Q: What does HSE06 + transition-state theory with r2SCAN prefactors give for a molecule of H2 occupying an interstice of an amorphous InGaZnO4 network quenched at 3 kelvin per picosecond (averaged over sites lining the voids) (remark: a learned potential made the glass; not checked against measurements)?
A: The log10 of the lowest-barrier hop's rate per second (charge 0, H2 moves to another place, at 100 °C) is -0.1, the log10 of the lowest-barrier hop's rate per second (charge 0, H2 moves to another place, at 250 °C) is 3.5 and the log10 of the lowest-barrier hop's rate per second (charge 0, H2 moves to another place, at 400 °C) is 5.5.